First-principles data

* rhombohedral ordered Ga0.8In0.2P0.8As0.2 in R3m, rhombohedral: LDA volume 21 Å³ per atom
* monoclinic RuCo5 in P2/m, monoclinic, uniaxial strain ε = -0.5% along [010]: revPBE density of states within about 0.2 eV of the Fermi level 1.342 states/eV per atom, spin polarisation near the Fermi level -47.19 %, largest spin moment on one atom 1.820 μB
* monoclinic NiBi2SnO6 in Cm, monoclinic: GGA-PBEsol (remark: not the ground state) net magnetic moment 0.2 μB per atom
* monoclinic Sc3AlIn2N6 in C2/m, monoclinic: LDA theoretical band gap 0.8 eV
* rhombohedral ordered TiTa0.5Nb0.5Co4 in R3m, rhombohedral, uniaxial strain ∥ [11-20]: +4.5%, transverse dimensions constant: GGA-PBEsol density of states within about 0.4 eV of the Fermi level 1.494 states/eV per atom, uniaxial stress, positive in tension 16.39 GPa
* L12 SiNi3: MACE-MPA-0 (machine-learned potential) volume 11 Å³ per atom
* GaAlN2 in P3m1, P3m1 order with 33% unlike pairs: r²SCAN theoretical band gap 3.2 eV
* monoclinic TiTaWN3 in Pm, monoclinic: r²SCAN+rVV10 (remark: doubtful: it includes the strain energy of another functional's geometry) formation energy -1.3 eV per atom
* RbBr in Fm-3m, on the lattice of RbI: GW (G0W0 from PBE) theoretical band gap 6.6 eV [expt.: unstrained RbBr (rocksalt, Fm-3m): band gap 7.4 eV]
* cubic CsCr2O6 in Fd-3m, cubic: LDA density of states within about 0.4 eV of the Fermi level 0.492 states/eV per atom, spin polarisation near the Fermi level 33.63 %, largest spin moment on one atom 0.292 μB
* rhombohedral ordered InTe0.125S0.125Se0.75 in R3m, rhombohedral: PBE+D3(BJ) hole mass (harmonic mean over directions) 0.127 m_e, shear modulus (Hill average) 14.62 GPa, Young's modulus (Hill average) 36.85 GPa, elastic constant C11 62.75 GPa, elastic constant C12 19.84 GPa
* monoclinic Cr2GaAs in P2_1, monoclinic: GGA-PBEsol density of states within about 0.2 eV of the Fermi level 0.927 states/eV per atom, spin polarisation near the Fermi level 21.51 %, largest spin moment on one atom 1.220 μB
* cubic Cs2VPbI6 in Fm-3m, cubic: GGA-PBE (remark: doubtful: it includes the strain energy of another functional's geometry) formation energy -1.0 eV per atom
* cubic NaAg3I4 in P-43m, cubic, under biaxial strain of +1.5% in the (001) plane: HSE06@PBE theoretical smallest direct gap 2.848 eV
* rhombohedral Co3PO4F3 in R3, rhombohedral: GGA-PBE net magnetic moment 0.8 μB per atom
* trigonal Pb2CdSe3 in P-3m1, trigonal: r²SCAN theoretical band gap 0.7 eV